First-principles data

Crystal; Symmetry; Functional; Remark; Formation enthalpy [eV per atom]
ordered Mg0.5Zn0.5Se; P3m1; PBE+D4; doubtful: it includes the strain energy of another functional's geometry; -0.9